{"formula": "LuFe4Cu3O12", "sg": "Im-3", "case": "neutral Fe vacancy, 40-atom cell, from the pure elements", "xc": "r2SCAN", "remark": "doubtful", "defect formation enthalpy ΔHf [eV]": 4.68}
{"formula": "trigonal barium silicide", "sg": "P-3m1, #164", "case": "neutral antisite barium on the silicon sublattice (Ba_Si), 54-atom host supercell, Si-rich regime", "xc": "r2SCAN", "defect formation enthalpy ΔHf [eV]": 4.30}
{"formula": "rhombohedral Au2GeSb", "sg": "R-3m, #166", "case": "neutral antisite germanium on the antimony sublattice (Ge_Sb), 28-atom host supercell, chemical potentials taken from the elemental phases", "xc": "r²SCAN+rVV10", "defect formation enthalpy ΔHf [eV]": 0.43}
{"formula": "monoclinic W4STe7", "sg": "Cm, #8", "case": "neutral vacant tungsten site (Va_W) (site 2 of 4), 24-atom host supercell, chemical potentials taken from the elemental phases", "xc": "rVV10", "defect formation enthalpy ΔHf [eV]": 1.84}
{"formula": "tetragonal Ti2RuB2", "sg": "P4/mbm, #127", "case": "neutral antisite ruthenium on the titanium sublattice (Ru_Ti), 30-atom host supercell, chemical potentials taken from the elemental phases", "xc": "AM05", "remark": "doubtful: it includes the strain energy of another functional's geometry", "defect formation enthalpy ΔHf [eV]": 2.28}
{"formula": "rhombohedral Ba8RhAu4", "sg": "R-3m, #166", "case": "neutral vacant barium site (Va_Ba) (3-fold site), 26-atom host supercell, chemical potentials taken from the elemental phases", "xc": "PBEsol", "defect formation enthalpy ΔHf [eV]": 1.53}
{"formula": "rhombohedral Zr2VCo3", "sg": "R-3m, #166", "case": "neutral vacant vanadium site (Va_V), 24-atom host supercell, chemical potentials taken from the elemental phases", "xc": "MS-PBEl", "remark": "doubtful: it includes the strain energy of another functional's geometry", "defect formation enthalpy ΔHf [eV]": 2.34}
{"formula": "orthorhombic CoCrFeO4", "sg": "Imma, #74", "case": "neutral vacant chromium site (Va_Cr), 28-atom host supercell, chemical potentials taken from the elemental phases", "xc": "PBEsol", "remark": "not the ground state; doubtful", "defect formation enthalpy ΔHf [eV]": 2.74}
{"formula": "monoclinic Tl2Sn2S3", "sg": "C2/c, #15", "case": "neutral antisite tin on the thallium sublattice (Sn_Tl), 28-atom host supercell, chemical potentials taken from the elemental phases", "xc": "HSE06", "remark": "doubtful: it includes the strain energy of another functional's geometry", "defect formation enthalpy ΔHf [eV]": 0.88}
{"formula": "orthorhombic Mo12Ir2PtAl", "sg": "Pmm2, #25", "case": "neutral antisite iridium on the molybdenum sublattice (Ir_Mo) (next to 3 Ir, 10 Mo and 1 Pt), 32-atom host supercell, chemical potentials taken from the elemental phases", "xc": "r2SCAN", "defect formation enthalpy ΔHf [eV]": -0.17}
{"formula": "TiNbMo2", "sg": "Fm-3m", "case": "neutral Mo-on-Ti antisite, 32-atom cell, from the pure elements", "xc": "PET-OMAD-S (machine-learned potential)", "defect formation enthalpy ΔHf [eV]": -0.15}
{"formula": "MgCdZn4Te6", "sg": "P1", "case": "neutral Zn vacancy (site 4 of 4), 36-atom cell, from the pure elements", "xc": "r2SCAN", "defect formation enthalpy ΔHf [eV]": 2.83}
{"formula": "trigonal In8N5As3", "sg": "P3m1, #156", "case": "neutral vacant indium site (Va_In) (site 4 of 8), 48-atom host supercell, chemical potentials taken from the elemental phases", "xc": "PBEsol+D3(BJ)", "remark": "doubtful: it includes the strain energy of another functional's geometry", "defect formation enthalpy ΔHf [eV]": -0.21}
{"formula": "tetragonal TaNi14Zn", "sg": "P4/mmm, #123", "case": "neutral antisite zinc on the nickel sublattice (Zn_Ni) (site 5 of 5), 32-atom host supercell, chemical potentials taken from the elemental phases", "xc": "MACE-MPA-0 (machine-learned potential)", "defect formation enthalpy ΔHf [eV]": -0.19}
{"formula": "rhombohedral InGa6P7", "sg": "R3m, #160", "case": "neutral antisite indium on the phosphorus sublattice (In_P) (site 4 of 7), 42-atom host supercell, chemical potentials taken from the elemental phases", "xc": "HSE06", "remark": "doubtful: it includes the strain energy of another functional's geometry", "defect formation enthalpy ΔHf [eV]": 3.72}
{"formula": "trigonal gadolinium(III) hydride (GdH3)", "sg": "P-3c1, #165", "case": "neutral vacant hydrogen site (Va_H) (5-fold site), 24-atom host supercell, Gd-rich regime", "xc": "PBEsol", "defect formation enthalpy ΔHf [eV]": 0.01}